| crystal | symmetry | case | method | nuclear quadrupole coupling constant (NQCC) of gallium-69 [MHz] | net spin within the atom's Voronoi cell [electrons] |
|---|---|---|---|---|---|
| alpha-GaN | - | Mn substitutional on Ga complexed with a P substitutional on N, charge +2, spin 1, about C3v symmetry, nucleus: Ga with 3 N at 1.92 Å and 1 P at 2.27 Å, 3.7 Å from the atom with the most spin, mean of 3 alike | PBEsol on HSE06 geometries | 20.1 | 0.015 |
| beta-Ga2O3 | C2/m | Mo on Ga's site, charge +1, spin 1, on the Ga site with 6 O at a mean 2.00 Å, about C1 symmetry, nucleus: Ga with 6 O at 1.92 to 2.13 Å, 3.16 Å from the atom with the most spin | DD-PBE0 on HSE06 geometries | 12.2 | 0.006 |